Calculated properties

In2 Ti1 Zn1 (P4/mmm), Mn on the Ti site (MnTi), 25% Mn doping by r2SCAN meta-GGA => cell parameter a 4.269 angstrom, lattice parameter c 4.124 angstrom, ⟨d⟩ from the doped site to its 12 NNs 2.983 angstrom, ΔV<sub>atom</sub>/V<sub>atom</sub> 1.349 %
Co1 Cu1 Mg1 O4 (Imma) by r2SCAN meta-GGA => cell parameter a 5.751 angstrom, b 5.796 angstrom, lattice parameter c 8.234 angstrom
B2 Rh5 Sc2 Si1 (P4/mbm), Bi on the Si site (BiSi), site fraction 1/4 by r2SCAN meta-GGA => cell parameter a 9.132 angstrom, lattice parameter c 3.168 angstrom, ⟨d⟩ from the doped site to its 8 NNs 2.718 angstrom, ΔV<sub>atom</sub>/V<sub>atom</sub> 2.610 %
Sn1 V5 (Cmmm) by r2SCAN meta-GGA => cell parameter a 4.349 angstrom, b 12.49 angstrom, lattice parameter c 3.201 angstrom, crystallographic density D<sub>x</sub> 7.133 g cm⁻³, nearest-neighbor distance averaged over all atoms 2.554 angstrom, average bond length from V to its 8 closest atoms 2.649 angstrom